First-principles data

Crystal, Case, Functional, Remark, Shortest bond from adsorbate O to surface Ru [Å], O-O bond length within the adsorbate [Å], O-H bond length within the adsorbate [Å]
OOH adsorbed on Ru(0001) precovered with 2.9 CH2CHCH2 per nm², 1.02 nm² cell, rev-vdW-DF2, an adsorbed state may be short-lived, 1.96, 1.54, 0.98